Calculated properties

r2SCAN+rVV10 gives the reaction Hf(OtBu)4 → C16H35HfO4* + H* (by C-H scission, with the H going to the surface's N; Hf(OtBu)4 = tetrakis(tert-butoxo)hafnium) on clean (100)-oriented TiN surface (A = 1.78 nm² per cell) an atoms-in-molecules (AIM) charge of the reacting Ti atom at the transition state of 1.88 e, an atoms-in-molecules (AIM) charge of the reacting N atom at the transition state of -1.72 e, an atoms-in-molecules (AIM) charge of the reacting C atom at the transition state of -0.37 e and an atoms-in-molecules (AIM) charge of the reacting H atom at the transition state of 0.37 e.